DFT results

- CoCu4Ni [Cm], (010) facet, film thickness 4.9 Å: DFT-HSE06 (remark: doubtful) work function 4.27 eV
- AuC2Ti4Zn [P-6m2], Al_Zn defect, on 1 of 4 sublattice sites: HSE12s density of states within about 0.4 eV of the Fermi level 0.470 states/eV per atom
- NbTa4W5 [Cmmm]: r2SCAN+SOC (remark: doubtful: it includes the strain energy of another functional's geometry) formation energy -0.08 eV/atom
- Mg2PtPd3 [Cmmm]: SOGGA density of states within about 0.4 eV of the Fermi level 0.536 states/eV per atom
- AgAlY [P31m], Mg_Ag defect (next to 6 Al and 3 Y), on 1 of 9 sublattice sites: PET-OMat-S (machine-learned potential) substitution energy 0.88 eV
- AuCa5Zn4 [P4/mmm], (110) facet, film thickness 7.6 Å: r2SCAN+D3(BJ)-ATM surface energy 0.87 J/m2
- Ir8Pt [I4/mmm], (101) surface, 13.9 Å film: HSE03 (remark: doubtful: it includes the strain energy of another functional's geometry) surface energy 3.11 J/m2
- Cu2FeSiSe4 [Fmm2], neutral Se vacancy (site 1 of 2), 32-atom cell: DFT-HSE06 theoretical widest gap near the Fermi level 1.015 eV, theoretical gap between filled and empty levels 1.015 eV, net spin moment of the cell 0.000 μB, largest spin moment on one atom 3.503 μB
- LaVNiP2 [I-4m2], Sr substituting for La, 1 in 5: DFT-HSE06 substitution energy 0.95 eV
- aluminum (Al), thin (0001)-oriented layer, ≈14-Å-thick layer: DFT (LDA) (remark: doubtful) density of states within about 0.2 eV of the Fermi level 0.438 states/eV per atom
- Pt3RuSi4Zr2 [P-4m2]: vdW-DF2 density of states within about 0.4 eV of the Fermi level 0.341 states/eV per atom
- As2Ba2Mg [Cmc21]: DFT-PBEsol formation energy -1.06 eV/atom
- GaIn4P4Sb [Imm2]: DFT (LDA) (remark: doubtful: it includes the strain energy of another functional's geometry) formation energy -0.17 eV/atom
- Ni2RhSc4Zn [R-3m], Ag_Rh defect, on 1 of 4 sublattice sites: r2SCAN+rVV10 density of states within about 0.4 eV of the Fermi level 0.635 states/eV per atom
- Fe3LaTa2 [P4/mmm]: PET-OMat-S (machine-learned potential) elastic constant C44 14.11 GPa, Poisson's ratio (Hill average) 0.374, longitudinal speed of sound in a polycrystal 4.189 km/s, transverse speed of sound in a polycrystal 1.879 km/s, elastic Debye temperature 249.3 K
- CGe3Si2Sn2 [Cmm2]: DFT-r2SCAN density of states within about 0.4 eV of the Fermi level 0.032 states/eV per atom, shear modulus (Hill average) 57.14 GPa, Young's modulus (Hill average) 138.9 GPa, Poisson's ratio (Hill average) 0.215, Vickers hardness (empirical estimate) 8.628 GPa
- InKS [Cmcm], (001) facet, film thickness 15.0 Å: DFT (LDA) (remark: doubtful: it includes the strain energy of another functional's geometry) surface energy 0.27 J/m2
- AlIn4P4Sb [Cm], (11-20) facet, film thickness 4.2 Å: DFT-r2SCAN mean distance to the nearest neighbour 2.465 Å, distance between the film's outermost nuclei 3.379 Å, shortest distance between two atoms 2.291 Å
- Co3Ge2Zn2 [R-3m], (0001) facet, film thickness 12.9 Å: MACE-MPA-0 (machine-learned potential) surface energy 1.36 J/m2
- Ge8MoNb2Ta [Pm], Al_Ge defect (site 1 of 8), on 1 of 16 sublattice sites: r2SCAN+SOC (remark: doubtful: it includes the strain energy of another functional's geometry) substitution energy 0.59 eV
- Cl6GaIn, ultrathin sheet: PET-OMat-S (machine-learned potential) mean in-plane Young's modulus of the sheet 21.46 N/m
- Se6TaZr2, neutral Va_Ta defect in a sheet, 36 atoms/cell: DFT-PBEsol work function 5.50 eV
- CrCo3, (0001) film, about 8 Å thick: DFT-PBEsol (remark: doubtful) theoretical band gap 0.00 eV
- In2MnNiO6 [P21/c], (010) facet, film thickness 5.3 Å: DFT-PBEsol (remark: doubtful: the result may have an error that comes from the set-up or the analysis) largest spin moment on one atom 2.518 μB